Computed values

## bare (10-10) facet of hexagonal wurtzite ZnO, F atom (bonded to 2 Zn of the surface) of reacted HF (split into F (on Zn) and H (on O)), coverage 0.75 per nm²
r²SCAN on r²SCAN+rVV10 geometries results
remark: other products may be lower
Bader charge on F in the ground state: -0.76 e
Bader charge of F with the core hole (hole charge included): -0.02 e
adsorbate's uptake of Bader electrons in response to core ionisation (overstates the charge transfer): 0.26